r2SCAN meta-GGA run on Sr2Re6S11 [R-3c], at 300 K finished: median mean free path of heat carriers = 51 nm, median group velocity of heat-carrying phonons = 2.0 km s⁻¹, median lifetime of heat-carrying phonons = 23 ps